DFT results

Compound  Space group  Method  Isochoric specific heat at 298 K [J/(g K)]
NdEr3S6  P21/m  r2SCAN  0.275
LaTaN<sub>3</sub>  Cm  r2SCAN  0.260
Li2ZnI4  Pnma  r2SCAN+rVV10  0.287
RbHB<sub>2</sub>P<sub>2</sub>O<sub>9</sub>  P2<sub>1</sub>/c  r2SCAN  0.644
ULi$_{2}$Br$_{6}$  #12  r2SCAN+U  0.296
Cs<sub>2</sub>La<sub>2</sub>CeS<sub>6</sub>  C2/m  r2SCAN+rVV10  0.297
rhombohedral sodium hexafluoroarsenate  R-3  r2SCAN  0.737
cation-ordered rock-salt lithium orthoniobate  -  r2SCAN  0.842
CaLaGa3S7  P21  r2SCAN  0.441
Hf2RuPdSb2  I-42d  r2SCAN  0.177
CaVF<sub>6</sub>  P-1  r2SCAN+U  0.809
Sr2Cu2S3  C2/m  r2SCAN  0.411